Computed values

r²SCAN+rVV10 run on tetragonal InGaSb2(001) [zincblende (100)]/chalcopyrite AgInTe2(001) junction, fit 4 (remark: not checked against measurements) finished: valence band offset ΔEv (positive if lower in the substrate) = 0.14 eV, conduction band offset ΔEc (positive if lower in the substrate) = -0.39 eV
r²SCAN+rVV10 with HSE06 band edges run on orthorhombic Au2O3(100)/cubic CdF2(111) junction finished: valence band offset ΔEv (positive if lower in the substrate) = 2.12 eV, conduction band offset ΔEc (positive if lower in the substrate) = -0.60 eV
r²SCAN+rVV10 with HSE06 band edges run on orthorhombic PbZrO3(001)/monoclinic Sb2AsS2(20-1) junction finished: valence band offset ΔEv (positive if lower in the substrate) = -2.04 eV, conduction band offset ΔEc (positive if lower in the substrate) = 0.89 eV
r²SCAN+rVV10 with HSE06 band edges run on trigonal TiS2(0001)/tetragonal Bi2O2Te(112) junction finished: valence band offset ΔEv (positive if lower in the substrate) = -0.16 eV
r²SCAN+rVV10 with HSE06 band edges run on fluorite CaF2(111)/fluorite-type HgF2(111) junction finished: valence band offset ΔEv (positive if lower in the substrate) = -0.99 eV, conduction band offset ΔEc (positive if lower in the substrate) = 6.02 eV
r²SCAN+rVV10 with dielectric-dependent hybrid r²SCAN band edges run on F-43m AlAs(110) on P-4m2 Ga2AsP(100) [zincblende (110)], fit 3 (remark: this method missed its lab check) finished: valence band offset ΔEv (positive if lower in the substrate) = -0.42 eV, conduction band offset ΔEc (positive if lower in the substrate) = -0.03 eV
r²SCAN+rVV10 with HSE06 band edges run on cubic PbTiO3(100)/TiO2(112) [I4_1/amd] junction finished: valence band offset ΔEv (positive if lower in the substrate) = 2.83 eV, conduction band offset ΔEc (positive if lower in the substrate) = 1.95 eV
r²SCAN+rVV10 with HSE06 band edges run on P63/mmc MgMoN2(10-12) on P4mm BaTiO3(100) finished: valence band offset ΔEv (positive if lower in the substrate) = 3.04 eV, conduction band offset ΔEc (positive if lower in the substrate) = 1.03 eV
r²SCAN+rVV10 with HSE06 band edges run on tetragonal Ba4Sb2O(001)/aragonite-type LaBO3(101) junction finished: valence band offset ΔEv (positive if lower in the substrate) = 4.22 eV, conduction band offset ΔEc (positive if lower in the substrate) = -1.55 eV
HSE06 run on I-42d ZnSnSb2(100) on P-4m2 InGaSb2(001) [zincblende (100)], fit 3 (remark: not checked against measurements) finished: valence band offset ΔEv (positive if lower in the substrate) = 0.01 eV, conduction band offset ΔEc (positive if lower in the substrate) = 0.26 eV
r²SCAN+rVV10 run on tetragonal CdGeAs2(110)/tetragonal AgAlSe2(110) junction (remark: not checked against measurements) finished: valence band offset ΔEv (positive if lower in the substrate) = 0.83 eV, conduction band offset ΔEc (positive if lower in the substrate) = -0.83 eV
r²SCAN+rVV10 with HSE06 band edges run on tetragonal ZnSnAs2(110)/tetragonal BaS3(001) junction finished: valence band offset ΔEv (positive if lower in the substrate) = 1.34 eV, conduction band offset ΔEc (positive if lower in the substrate) = -0.46 eV
r²SCAN+rVV10 with HSE06 band edges run on rhombohedral InGaZnO4(11-20)/orthorhombic Si2N2O(110) junction finished: valence band offset ΔEv (positive if lower in the substrate) = -0.70 eV, conduction band offset ΔEc (positive if lower in the substrate) = -4.36 eV
r²SCAN+rVV10 run on tetragonal AgAlS2(101)/chalcopyrite MgGeP2(101) junction, fit 2 (remark: this method missed its lab check) finished: valence band offset ΔEv (positive if lower in the substrate) = -0.19 eV, conduction band offset ΔEc (positive if lower in the substrate) = 0.65 eV
r²SCAN+rVV10 with HSE06 band edges run on cubic CdSe(110)/cubic ScNiSb(110) junction finished: valence band offset ΔEv (positive if lower in the substrate) = -1.77 eV, conduction band offset ΔEc (positive if lower in the substrate) = -0.74 eV
r²SCAN+rVV10 with dielectric-dependent hybrid r²SCAN band edges run on tetragonal ZnSnP2(110)/tetragonal AlInAs2(112) [zincblende (110)] junction, fit 4 (remark: not checked against measurements) finished: valence band offset ΔEv (positive if lower in the substrate) = -0.09 eV, conduction band offset ΔEc (positive if lower in the substrate) = 0.10 eV
r²SCAN+rVV10 with HSE06 band edges run on Pnma YScO3(001) on F-43m GaAs(110) finished: valence band offset ΔEv (positive if lower in the substrate) = -2.54 eV, conduction band offset ΔEc (positive if lower in the substrate) = 2.46 eV
r²SCAN+rVV10 with HSE06 band edges run on orthorhombic Ca2Ge(011)/rhombohedral LaAlO3(11-20) junction finished: valence band offset ΔEv (positive if lower in the substrate) = 4.43 eV, conduction band offset ΔEc (positive if lower in the substrate) = -0.12 eV
r²SCAN+rVV10 with HSE06 band edges run on orthorhombic GeS(100)/hexagonal BN(0001) junction finished: valence band offset ΔEv (positive if lower in the substrate) = 1.71 eV, conduction band offset ΔEc (positive if lower in the substrate) = -2.12 eV
r²SCAN+rVV10 with HSE06 band edges run on rhombohedral CuGaO2(01-12)/cubic MgAl2O4(100) junction finished: valence band offset ΔEv (positive if lower in the substrate) = 2.31 eV, conduction band offset ΔEc (positive if lower in the substrate) = -2.52 eV
r²SCAN+rVV10 with HSE06 band edges run on rhombohedral Ba3W2O9(11-23)/monoclinic Sc2Si2O7(110) junction finished: valence band offset ΔEv (positive if lower in the substrate) = 0.55 eV, conduction band offset ΔEc (positive if lower in the substrate) = -0.92 eV
r²SCAN+rVV10 with HSE06 band edges run on SiO2(100) [I-42d]/orthorhombic P2O5(100) junction finished: valence band offset ΔEv (positive if lower in the substrate) = -1.63 eV, conduction band offset ΔEc (positive if lower in the substrate) = -1.41 eV
r²SCAN+rVV10 with HSE06 band edges run on Amm2 BaTiO3(100) on P4/nmm LaCuOSe(102) finished: valence band offset ΔEv (positive if lower in the substrate) = -2.49 eV, conduction band offset ΔEc (positive if lower in the substrate) = -1.59 eV
r²SCAN+rVV10 with HSE06 band edges run on tetragonal PdSe(001)/orthorhombic Sr3As4(110) junction finished: valence band offset ΔEv (positive if lower in the substrate) = -0.01 eV, conduction band offset ΔEc (positive if lower in the substrate) = -0.23 eV